Computed values

crystal, symmetry, theory, result
monoclinic RbAcPdO3 (rubidium actinium palladium oxide), C2/m, r2SCAN, Pugh's ductility index (B/G) 1.91; vl 4.11 km s⁻¹; transverse elastic wave velocity vt 2.28 km s⁻¹; average sound speed v_avg 2.54 km s⁻¹; TD 290 K; glass limit of κ_lat 0.71 W/mK
tetragonal intermetallic MgHf4Rh5, P4/mmm, r2SCAN, "bare intraband plasma frequency ħω_p 4.82 eV; minimum principal-axis bare plasma energy ħω_p,min 2.24 eV; lowest-energy plasmon 12.48 eV; plasmonic FOM (−Re ε/Im ε) at 633 nm 0.27; total solar absorptance of an opaque surface 42 %; T_vis of a 10 nm film 41 %"
LiGaI4, P21/c, r2SCAN+rVV10, magnitude of e²qQ/h at the Ga site 8.37 MHz; highest ν_NQR(Ga) 4.81 MHz
tetragonal Fe2RhO6 (iron rhodium oxide), P4_2/mnm, r2SCAN+U, minimum Rh–O interatomic distance 1.90 Å; minimum Fe–O interatomic distance 1.93 Å
tetragonal Pd9Sn2Sb (palladium tin antimonide), P4/mmm, r2SCAN, Im ε_inter at ħω = 0.5 eV 32; Im ε_inter at ħω = 0.75 eV 24; Im ε_inter at ħω = 1 eV 36; Im ε_inter at ħω = 1.25 eV 57; Im ε_inter at ħω = 1.5 eV 50; Im ε_inter at ħω = 2 eV 33
Sc6Mg7, R-3m, r2SCAN, "bare intraband plasma frequency ħω_p 3.12 eV; minimum principal-axis bare plasma energy ħω_p,min 2.58 eV; lowest-energy plasmon 11.84 eV; plasmonic FOM (−Re ε/Im ε) at 633 nm 0.45; total solar absorptance of an opaque surface 38 %; T_vis of a 10 nm film 40 %"
orthorhombic intermetallic Y3RhZn, Fmmm, r2SCAN, volume-normalised absorption cross-section of a small spherical particle in water over 400–700 nm 20 μm²/μm³; volume-normalised absorption cross-section of a small spherical particle in water over 700–1350 nm 5.3 μm²/μm³
Zr2RhGe2, C2/m, r2SCAN, ε1 at 633 nm 5.4; ε″(633 nm) 23
TiV2Ir, Ama2, r2SCAN, plasma energy ħω_p 3.18 eV; √⟨v_F²⟩ 2.71 ×10⁵ m/s; product of resistivity and mean free path 14.2 ×10⁻¹⁶ Ω m²; minimum unscreened plasma frequency 2.89 eV; maximum plasma energy ħω_p 3.40 eV; ρλ product along the best axis 12.7 ×10⁻¹⁶ Ω m²
orthorhombic C5H7NO3, Fdd2, r2SCAN+rVV10 shifted to the HSE06 gap, index of refraction along a at a wavelength of 589 nm 1.76; refractive index along the b axis at 589 nm 1.75; nc(589 nm) 1.51
triclinic CsCeHg2Br8 (cesium cerium mercury bromide), P-1, r2SCAN+rVV10, Ce local moment 1.01 Bohr magnetons
tetragonal HfNi4As2 (hafnium nickel arsenide), P4_2/mnm, r2SCAN, ε1 at 633 nm 1.3; ε″(633 nm) 13
hexagonal intermetallic LaRu, P6_3/mmc, r2SCAN, shortest Ru–Ru distance 2.42 Å; minimum La–Ru interatomic distance 3.09 Å
triclinic Ca6Si3O11(OH)2, P-1, HSE06, calculated bandgap 6.3 eV
hexagonal intermetallic La3PtCu2In3, P-62m, r2SCAN, Im ε_inter at ħω = 3 eV 11; Im ε_inter at ħω = 5 eV 7.6
tetragonal LiAuIn2Te4 (lithium gold indium telluride), I-42m, r2SCAN + SOC, SOC-induced split-off energy of the valence band 0.53 eV; valence-band spin splitting 7 meV; valence-band spin-splitting strength αv 0.51 eV Å; conduction-band spin splitting 11 meV; spin-splitting coefficient α for conduction electrons 0.75 eV Å